Q: What does B2GP-PLYP-D3(BJ)//ωB97X-D3(BJ) give for gaseous MoO2(NH2)(iPr-amd) (name: amido(N,N'-diisopropylacetamidinato)dioxomolybdenum) (remark: not checked against measurements)?
A: The vertical ionisation energy (VIE) is 7.91 eV, the adiabatic ionization energy is 7.66 eV, the VEA is -0.40 eV, the electron affinity (adiabatic) is 0.72 eV and the vertical detachment energy of the anion is 1.52 eV.

Q: What does HSE06 ΔSCF give for an Al atom (bonded to 4 O at 1.76 to 1.82 Å; 2.7 Å from the defect's centre; 3.1 Å into the amorphous Al2O3 from the interface) at an O vacancy (charge +2; 4.2 Å into the amorphous Al2O3 from the interface) in a stack of amorphous Al2O3 with an amorphous ZrO2 overlayer (remark: atoms' shifts narrowly missed their lab check; one small model of the interface; includes a wider rearrangement of the stack; the frozen core made Al's shifts 12% off in test molecules)?
A: The Al 2p chemical shift relative to the same atom in the absence of the defect is 0.59 eV.

Task: estimate the r²SCAN result for an O atom (bonded to 3 In and 1 Zn; to 3 In without the defect; 3.33 Å from the defect) at interstitial H (charge -1; as H on metal; nearest metals Zn at 1.6 Å, Ga at 1.7 Å, Ga at 3.2 Å, Ga at 3.5 Å and Zn at 3.6 Å) in amorphous In-Ga-Zn oxide (In:Ga:Zn = 2:3:1) (remark: not checked against measurements; a learned potential made the glass; usually not the lowest form at this charge; without the cell's charged background, about 0.2 eV higher per unit of positive charge; with the core hole its sign may differ).
Answer: O 1s binding energy shift in the initial-state approximation, relative to the O mean in the pristine film -0.16 eV and initial-state ΔBE(O 1s) vs. the same atom without the defect 0.57 eV

Task: estimate the r2SCAN with a full core hole result for the O atom (of those within 4 Å) whose 1s level changes most at an O vacancy (charge +2) in amorphous In-Ga-Zn-O (In:Ga:Zn = 1:3:2) (remark: such values missed their lab check; a learned potential made the glass; some sites include a lasting rearrangement of the glass).
Answer: normalized first moment of the O K-edge XAS over 528–548 eV (1 eV broadening, energy axis aligned to the experimental ZnO peak, highest of 33 sites) 539.07 eV, 1σ spread of the O K-edge absorption centroid over 33 sites 0.24 eV, centre of gravity of the oxygen K-edge absorption spectrum in the range 528–548 eV (broadened by 1 eV, calibrated to the experimental ZnO peak), mean for the 5 sites with 1 In and 2 Ga nearest neighbours 538.53 eV and center of gravity of the O K-edge absorption from 528 to 548 eV (mean of the 6 sites coordinated to 1 In, 2 Ga and 1 Zn, with 1 eV broadening, energy scale calibrated to the measured ZnO peak) 538.53 eV

Task: estimate the r2SCAN+rVV10 on rev-vdW-DF2 geometries result for an ordered monolayer of the carboxylic acid C7H5F9O2 (R-COOH → RCOO* + ½ H2, R = 1H,1H,2H,2H-perfluorohexyl) on bare W(110) surface (molecular coverage 2.83 nm⁻², 1 per periodic cell) (remark: this kind of calculation missed its lab check; such changes were mostly too negative; a carboxylate has bent over, and binds through its carbon too).
Answer: work function change upon coating -0.10 eV

Q: What does r²SCAN give for a Ga atom (bonded to 4 O; 3.22 Å from the defect) at an O vacancy (charge +2; the missing O was bonded to 2 Ga and 1 Zn; nearest metals Zn at 1.9 Å, Ga at 2.5 Å, Ga at 2.8 Å, Ga at 2.8 Å and Ga at 3.2 Å) in amorphous Ga-Zn oxide (Ga:Zn = 2:1) (remark: not checked against measurements; a learned potential made the glass; without the cell's charged background, about 0.2 eV higher per unit of positive charge; with the core hole its sign may differ)?
A: The Ga 1s binding energy shift in the initial-state approximation, relative to the Ga mean in the pristine film is -0.05 eV and the initial-state ΔBE(Ga 1s) vs. the same atom without the defect is 0.04 eV.

Q: What does B3LYP-D4/C-PCM give for the aqueous cleavage of the Ti-O bond of Ti(OH)3-OTi(OH)3 (a cluster model of TiO2) by F⁻ (4 further explicit waters, etchant at 1 mol/L, a path on which the metal first binds the new group) (remark: this method missed its lab check; the metal has fewer neighbors than in many solids, so may react far more easily than its film; the metal may hold too few waters; ωB97M-V's barriers on metals are below measured ones; forms with a further bridge, which can be much lower, were left out)?
A: The Gibbs free energy increase at 25 °C between the two points that define the ωB97M-V barrier is 43.9 kJ/mol.

Q: What does LAK on r2SCAN geometries give for an O atom (bonded to 2 In and 1 Ga at 1.80 to 2.30 Å) in amorphous indium-gallium oxide (3:1 In:Ga) (defect-free, melt-quenched sample 5) (remark: such values missed their lab check; a learned potential made the glass)?
A: The C_Q(¹⁷O) is 3.92 MHz.

Task: estimate the ωB97M-V//ωB97X-D3(BJ) result for the gas-phase dissociation Ti(C5Me5)H3⁻ → Ti(C5Me5)H2⁻ + H (remark: not checked against measurements).
Answer: energy of dissociation at 0 K 2.65 eV

Q: What does r2SCAN on HSE06 geometries give for Sr on Hf's site next to W on Hf's site in monoclinic HfO2 (P21/c) (charge -1, spin 1/2, about C1 symmetry, nucleus: W with 7 O at 1.88 to 2.23 Å, part of the defect and with the most spin) (remark: transition-metal guests' couplings missed their lab check; the orbital term is left out, and may be large; the isotropic part lacks core polarization; in a test radical the isotropic part was over 25% off the all-electron value)?
A: The anisotropic ¹⁸³W hyperfine coupling constant b (A∥ = a + 2b) is -28.2 MHz.

Q: What does PBEsol on HSE06 geometries give for the complex formed by scandium incorporated on the zirconium sublattice and gallium incorporated on the zirconium sublattice in monoclinic ZrO2 (P21/c) (charge -1, spin 1/2, about C1 symmetry, nucleus: Zr with 7 O at 2.05 to 2.28 Å, 2.28 Å from the atom with the most spin) (remark: this charge is never the stable one; the isotropic part lacks core polarization)?
A: The axial hyperfine parameter b of ⁹¹Zr (defined by A∥ = a + 2b) is 0.44 MHz.

Q: What does PBEsol on HSE06 geometries give for Hf on Y's site next to N on O's site in cubic Y2O3 (Ia-3) (charge -1, spin 1/2, on the Y site with 6 O at a mean 2.28 Å, about C1 symmetry, nucleus: O with 4 Y at 2.22 to 2.29 Å, 4.16 Å from the atom with the most spin)?
A: The ¹⁷O hyperfine coupling (Axx + Ayy + Azz)/3 is -14.1 MHz, the anisotropic part b of the ¹⁷O hyperfine interaction (A∥ = a_iso + 2b) is -2.85 MHz, the ¹⁷O nuclear quadrupole coupling e²Qq/h is -0.88 MHz and the spin-up minus spin-down electron count in the atom's Voronoi cell is 0.058 electrons.